Calculated properties

## MgFe4O5 in C2221
PBEsol+DMFT at 600 K results
share of the density of states projected onto magnetic ions at the poorer gap edge in dynamical mean-field theory (0 if there is no gap or a wide band sets it): 0.00 %

## Au6AlSi in C2/c
r²SCAN results
crystal density: 14.15 g/cm3
formation energy with respect to competing phases: 36 meV/atom
cohesive energy: 3.70 eV atom⁻¹
electronic density of states at the Fermi level N(EF): 0.27 per eV per atom

## In2Sn2O5 in P-4m2
r2SCAN+rVV10 results
crystal density: 6.69 g/cm3
formation energy with respect to competing phases: 163 meV/atom
cohesive energy: 4.49 eV atom⁻¹
electronic density of states at the Fermi level N(EF): 0.03 per eV per atom

## CsBaBi in F-43m
r2SCAN+rVV10 results
heat of formation: -0.8 eV atom⁻¹

## MgNiZrO4 in Pmma
r2SCAN+U results
net spin moment: 0.0 Bohr magnetons per atom

## Sr2YF7 in I4
r²SCAN results
mean atomic volume: 14 Å^3/atom

## Ti2MoFe6 in P-3m1
r²SCAN results
heat of formation: 0.0 eV atom⁻¹

## B3N3I2 in Cm
HSE results
computed lowest direct bandgap: 1.90 eV

## CuCr4VS8 in F-43m
r²SCAN results
crystal density: 3.88 g/cm3
cohesive energy: 4.31 eV atom⁻¹

## HgAs2O6 in P-31m
HSE results
computed lowest direct bandgap: 3.52 eV

## Li3MnO4 in P-43m
r2SCAN+U results
crystal density: 2.83 g/cm3
formation energy with respect to competing phases: 91 meV/atom

## Mo3In in Pm-3n
r²SCAN results
heat of formation: 0.1 eV atom⁻¹

## ScMnInBi3 in R3m
r2SCAN+rVV10 results
site magnetic moment (max.): 4.28 Bohr magnetons
magnetic polarization J: 0.28 T
abs((N_↑ − N_↓)/(N_↑ + N_↓)) at EF: 58 %
energy of the lowest non-ferromagnetic order relative to the ferromagnetic state: 11 meV per magnetic atom

## Al3CO2 in P1
r2SCAN+rVV10 results
computed band gap: 0.3 eV

## Ba2ZnAs2 in Ibam, (310) surface
r²SCAN results
surface energy γ: 0.5 J/m2

## Mg3TeO6 in R-3
r²SCAN results
elastic shear modulus: 77 GPa
elastic modulus: 194 GPa

## NiZnP2 in Cmcm
r²SCAN results
net spin moment: 0.0 Bohr magnetons per atom

## MgZnBeS3 in P2_1
r2SCAN+rVV10 results
crystal density: 2.92 g/cm3
formation energy with respect to competing phases: 42 meV/atom
cohesive energy: 4.03 eV atom⁻¹

## MgTaO3 in Pbcn
r²SCAN results
mean atomic volume: 11 Å^3/atom

## CsBiSe3 in P1, spin polarization neglected
r²SCAN results
mean atomic volume: 37 Å^3/atom

## LiTaNb2N4(101) surface in Pmma
r²SCAN results
surface energy γ: 2.3 J/m2

## Os2Si in P6_3/mmc
r²SCAN results
heat of formation: 0.0 eV atom⁻¹

## MnO2 in Pbcn, (110) surface
r2SCAN+U results
ionization potential: 7.3 eV

## MnCoPt in Cm
r²SCAN results
mean atomic volume: 14 Å^3/atom

## CoMnIn2O6 in Pm
r2SCAN+U results
remark: the magnetic order is undecided
site magnetic moment (max.): 3.30 Bohr magnetons
magnetic polarization J: 0.41 T
abs((N_↑ − N_↓)/(N_↑ + N_↓)) at EF: 97 %
energy of the lowest non-ferromagnetic order relative to the ferromagnetic state: -4 meV per magnetic atom

## V5Te4 in C2/m
r2SCAN+rVV10 results
heat of formation: -0.6 eV atom⁻¹

## MnTi3N3 in P4/nmm
r²SCAN results
bulk elastic modulus: 225 GPa

## MnPtO4 in I41md
BEEF-vdW results
heat of formation: -1.0 eV atom⁻¹

## Ta3Ir3Bi2 in R3m
r2SCAN+rVV10 results
crystal density: 15.86 g/cm3
formation energy with respect to competing phases: 476 meV/atom
cohesive energy: 6.62 eV atom⁻¹
electronic density of states at the Fermi level N(EF): 0.37 per eV per atom

## Mn5BeB2 in I4/mcm
r²SCAN results
heat of formation: -0.2 eV atom⁻¹

## vanadium pentoxide in P4/nmm
r2SCAN+rVV10 results
net spin moment: 0.0 Bohr magnetons per atom

## Rh2Sn6Ge in Pmmn
GGA-PBEsol results
heat of formation: -0.3 eV atom⁻¹